First-principles data

Calculations on monoclinic MgSbSeSI in C2/m, #12 with DFT (r2SCAN) yield an average distance between Se and its 4 nearest neighbours of 2.853 Å and an average distance between S and its 4 nearest neighbours of 2.641 Å.
With DFT (r2SCAN), we obtain for monoclinic Cu₆Tl₂Se₃S in Cm, #8 an average distance between Se and its 4 nearest neighbours of 2.451 Å and an average distance between S and its 4 nearest neighbours of 2.329 Å.
With DFT (PBEsol), we obtain for triclinic GaInCuAuTe₃Se in P1, #1 an average distance between Se and its 4 nearest neighbours of 2.529 Å.
Calculations on monoclinic Hg₄CdSe₃Te₂ in Cm, #8 with DFT (r2SCAN) yield an average distance between Se and its 4 nearest neighbours of 2.692 Å.
With DFT (r2SCAN), we obtain for Cu2Ga2TeSe3 in C2 an average distance between Se and its 4 nearest neighbours of 2.435 Å and an average distance between Te and its 4 nearest neighbours of 2.576 Å.
With DFT (r2SCAN), we obtain for orthorhombic Cd₃MgSe₂S₂ in Cmm2, #35 an average distance between Se and its 4 nearest neighbours of 2.621 Å.
With DFT (r2SCAN), we obtain for Cu2ZnGeSe2S2 in C2 an average distance between Se and its 4 nearest neighbours of 2.423 Å and an average distance between S and its 4 nearest neighbours of 2.291 Å.
Calculations on monoclinic ZnCd₅Se₂S₂Te₂ in Cm, #8 with hybrid DFT (HSE06) yield an average distance between Se and its 4 nearest neighbours of 2.665 Å and an average distance between S and its 4 nearest neighbours of 2.552 Å.